Q: What does r²SCAN give for a Ga atom (bonded to 4 O; 2.89 Å from the defect) at an O vacancy holding one H (charge -1; as H on metal; the missing O was bonded to 3 In; nearest metals In at 1.6 Å, In at 2.1 Å, In at 2.2 Å, Ga at 2.9 Å and Ga at 3.5 Å) in a-InGaZnO4 cooled at a rate of 3 × 10¹² K/s (remark: such values missed their lab check; a learned potential made the glass; metals trap two of the electrons, and in HSE06 such forms are almost never as stable as charge +1)?
A: The ⁷¹Ga quadrupolar coupling constant C_Q is 10.0 MHz and the quadrupolar asymmetry parameter η_Q is 0.37.